First-principles data

[DFT (r2SCAN)] (100) Cs2N4NbTa surface in I-4: ionization energy = 2.80 eV
[DFT (r2SCAN)] (100) Ca3NP surface in Pnma: ionization energy = 2.11 eV
[r²SCAN+rVV10] (0001) CsNb3O6 surface in P-62m: ionization energy = 2.08 eV
[DFT (r2SCAN)] BaTi6O13 in P-1, (100) surface: ionization energy = 7.37 eV
[DFT (PBEsol)] (0001) trizirconium tetranitride surface in R-3m: ionization energy = 5.31 eV
[r²SCAN+U] Ni8Cr2O11 in P-1, (100) surface: ionization energy = 4.54 eV
[DFT (r2SCAN)] (110) zinc antimonate surface in P42/mnm: ionization energy = 7.60 eV
[r²SCAN+D4] (001) PoS6Se5W6 surface in C2/m: ionization energy = 4.73 eV
[DFT (r2SCAN)] (001) lanthanum pyrosilicate surface in P21/m: ionization energy = 6.98 eV
[r²SCAN+rVV10] KSc3O5 in C2/m, (100) surface: ionization energy = 5.14 eV
[r²SCAN+rVV10] (0001) BaCHF2 surface in P-3: ionization energy = 4.80 eV
[r²SCAN+rVV10] (110) CaCd3F12Hg2 surface in Pmm2: ionization energy = 8.17 eV